We ran r2SCAN ΔSCF on r2SCAN+rVV10 geometries on a surface Si atom (bonded to 4 Ti and 2 Si, and to S of the adsorbate; level with the adsorbate-free surface's top heavy atom) beside intact adsorbed COS on clean C54-TiSi₂(001) (coverage = 0.64/nm2) (remark: its lab check passed, but had no case like this; the thin slab distorts; the surface is metastable, as it has a lower form; partly dissociated, with a bond stretched by over 18%) and found that its E_B(Si 2p3/2) (E_F = 0, calibrated to one experimental line) is 99.80 eV, its silicon 2p3/2 core-electron binding energy shift (ΔCEBE) from the same level in the substrate is 0.83 eV, its Si 2p3/2 CLS in the initial-state approximation, relative to the substrate peak is 0.86 eV and its final-state contribution to the Si 2p3/2 core-level shift relative to the substrate peak is -0.03 eV.